We ran EAM (force field) on a (100)-oriented surface of Cu2NiCo3 (C2/m, #12) (film thickness 6.2 Å) and found that its specific surface energy is 1.75 J/m2.
When a (100)-oriented surface of CuCsCl2Br (Cmcm, #63) (film thickness 7.2 Å) is calculated with DFT (PBEsol), the specific surface energy is 0.15 J/m2.